Simulation summary

crystal & system & functional & remark & result \\
\hline
InGaZnO$_4$ (amorphous, low density, 5.53 g/cm³) & In atom (bonded to 5 O; 3.34 Å from the defect) at interstitial H (charge -1; as H on metal; nearest metals In at 1.9 Å, In at 2.3 Å, Ga at 3.2 Å, In at 3.2 Å and In at 3.3 Å) & LAK on r2SCAN geometries & such values missed their lab check, which had only other elements; a learned potential made the glass; usually not the lowest form at this charge & QCC C_Q for In-115 266 MHz \\
clean Ru(0001) & reaction Hf(NEtMe)4 → C12H31HfN4* + H* (by C-H scission; Hf(NEtMe)4 = tetrakis(ethylmethylamido)hafnium) at a full inhibitor layer of bis(dimethylamino)dimethylsilane (bound by SiMe2(NMe2)2 → SiC6H17N2* + ½ H2; 1.9 per nm²), 1.57 nm² cell, gas at 10 Pa & transition-state theory on optB88-vdW//r2SCAN+rVV10 & not checked against measurements; the inhibitors move aside, over an unknown barrier; with estimated vibrations & Arrhenius activation energy for reaction from the adsorbed state (250 °C) 1.17 eV; base-10 logarithm of the unimolecular rate constant from the adsorbed state in s⁻¹ at 250 °C -1.5; log10(k_−1/s⁻¹) for the reverse step at 250 °C 6.8; decadic logarithm of the reaction probability per incident molecule at 250 °C -12.9 \\
(0001) surface of cobalt with one adatom & reaction Co* + 2 HCl(g) + PMe3(g) → CoCl2(PMe3)(g) + H2(g) at the added Co atom (originally bonded to 3 Co), 1.31 nm² cell & r2SCAN+rVV10 & not checked against measurements; another spin state is close in energy & overall ΔE per removed atom -1.50 eV \\
gas-phase reaction MoO2Cl2 + HF → MoO2FCl + HCl & - & ωB97M(2)//PBE0-D3(BJ) & not checked against measurements; the barrier from the reactants' complex may be much higher & ΔH‡ (298 K), one step, relative to separated reactants 39.2 kJ mol⁻¹ \\
intermediate state in Si-O bond cleavage by OH⁻(aq) in SiO$_2$ represented by the cluster Si(OH)$_3$-OSi(OH)$_3$ & 2 further explicit waters, etchant at 1 mol/L, associative path; at this point: adduct & ωB97M-V/SMD//B3LYP-D4 & - & Si-O Wiberg bond order (bond to the leaving group) 0.54; charge of the central Si in Knizia's intrinsic atomic orbital scheme 1.87 e; partial charge on the leaving oxygen from intrinsic atomic orbital analysis -1.04 e \\
polar orthorhombic (Pca21) HfO2 with La on 12.5% of the cation sites and F on 6.25% of the anion sites & stress-free, one quasi-random Hf28La4O60F4 cell & DFT-LDA & not checked against measurements & lattice parameter a 5.246 angstrom; cell parameter b 5.053 angstrom; c 5.107 angstrom \\
gas-phase dissociation GaMe2(NMe2)⁻ → GaMe2 + NMe2⁻ & - & ωB97M-V//ωB97X-D3(BJ) & not checked against measurements; the ion is at best metastable & reaction energy for dissociation at 0 K 2.69 eV \\
SiI$_2$* → SiI* + I* on the Si-terminated TaSi$_2$(10-12) surface & - & rev-vdW-DF2 & not checked against measurements; the surface itself rearranges & reaction energy relative to isolated adsorbed species, without coadsorbate interactions -0.98 eV \\
non-crystalline SiO$_2$ with 4.1 surface OH groups per square nanometer & reaction Ru(PhEt)(Et-chd) → Ru(PhEt)* + Et-chd (Ru(PhEt)(Et-chd) = (1-ethyl-1,4-cyclohexadiene)(ethylbenzene)ruthenium) at a full inhibitor layer of (dimethylamino)trimethylsilane (bound by SiMe3(NMe2) + H* → SiC3H9* + C2H7N; 2.8 per nm²), 1.45 nm² cell, gas at 10 Pa & transition-state theory on ωB97M-V//r2SCAN+rVV10 & not checked against measurements; a higher saddle may lie on the way; from a constrained structure, not a true saddle; one patch of a glass that a learned potential made; the constraint may raise the top; the slab has a lower form; the top is only rough; with estimated vibrations & decadic logarithm of the reaction probability per incident molecule at 250 °C -35.3 \\
bare TiN(100) & recoil ejection of N from the surface, kick 50° from the outward normal at a random open azimuth to the N atom, which has 5 N-Ti bonds to the surface and is outermost, 0.71 nm² cell at 0 K & r2SCAN molecular dynamics & not checked against measurements; it probably has to squeeze past another atom; from the kinematics of one elastic head-on hit from behind, so not a sputtering threshold & lowest helium ion kinetic energy that can impart the threshold recoil 17.3 eV; lowest neon ion kinetic energy that can impart the threshold recoil 12.4 eV; lowest argon ion kinetic energy that can impart the threshold recoil 15.6 eV; lowest krypton ion kinetic energy that can impart the threshold recoil 24.4 eV; lowest xenon ion kinetic energy that can impart the threshold recoil 34.3 eV; incident e⁻ energy at the onset of ejection by direct momentum transfer 71.3 keV \\
substitutional hydrogen on an oxygen site, H_O, in amorphous indium gallium zinc oxide (In:Ga:Zn = 1:3:6) & mean over sites, Fermi level at the conduction band minimum, against ½O2 and ½H2 & HSE & a learned potential made the glass; not checked against measurements; some of its traps are shallow in r2SCAN, and may ionise in a larger cell & ΔE$_f$ (charge -1) 4.36 eV \\
I loss from CH$_3$I* to give CH$_3$* and I* on the Si-terminated (10-11) facet of hexagonal-phase MoSi$_2$ & - & harmonic transition-state theory on rev-vdW-DF2 & this method missed its lab check on barriers & log10 k$_f$(200 °C) in s⁻¹ 5.6; log10 k$_f$(300 °C) in s⁻¹ 6.7; log10 k$_f$(400 °C) in s⁻¹ 7.5; log10 of the reactive sticking probability at 300 °C -4.1 \\